Simulation summary

1. PtAg3CuAl3 (space group P4mm), on the lattice of PtNi3CuAl3: r2SCAN computed band gap 0.00 eV
2. V2W2CN3 (space group Pmm2, orthorhombic), (001) in-plane biaxial strain of -1%: PBEsol density of states within about 0.2 eV of the Fermi level 0.287 states/eV per atom, energy relative to the unstrained cell 5.391 meV/atom, mean in-plane stress, positive in tension -8.808 GPa